{"formula": "MnBrF", "sg": "Pmmn", "xc": "DFT (r2SCAN)", "formation enthalpy [eV atom⁻¹]": -2.01}
{"formula": "PtAlGe", "sg": "F-43m", "xc": "DFT (r2SCAN)", "formation enthalpy [eV atom⁻¹]": -0.69}
{"formula": "Sn2Hg3Rb2S8", "sg": "P21/c", "xc": "r2SCAN+rVV10", "formation enthalpy [eV atom⁻¹]": -0.65}
{"formula": "ZrCoP", "sg": "Pnma", "xc": "DFT (r2SCAN)", "formation enthalpy [eV atom⁻¹]": -1.14}
{"formula": "BaSi6N8", "sg": "Imm2", "xc": "r2SCAN+rVV10", "formation enthalpy [eV atom⁻¹]": -1.38}
{"formula": "ruarsite (RuAsS)", "xc": "r2SCAN+rVV10", "formation enthalpy [eV atom⁻¹]": -0.62}
{"formula": "GaPdSc", "sg": "Pnma", "xc": "DFT (r2SCAN)", "formation enthalpy [eV atom⁻¹]": -0.89}
{"formula": "ABW-type FeCsSiO4", "xc": "DFT (r2SCAN)", "formation enthalpy [eV atom⁻¹]": -2.39}